First-principles data

[hybrid DFT (HSE06)] 4H-SiC [P63mc], vacancy of C next to interstitial H, in its lowest form at each charge (remark: it may have changed its form; not checked against measurements): ε(+1/0) − E_VBM at -2% biaxial (001) strain = 2.048 eV, ε(+1/0) − E_VBM at +2% biaxial (001) strain = 2.015 eV
[hybrid DFT (HSE06)] β-Ga₂O₃, Na_Ga, in its lowest form at each charge (remark: the supercell may bias an open shell's anisotropy; a charge isn't stable at this strain; not checked against measurements): ε(0/-1) − E_VBM at -2% biaxial (001) strain = 1.417 eV, defect level E(0/-1) − E_v, uniaxially stressed along [100] to -1% strain = 1.420 eV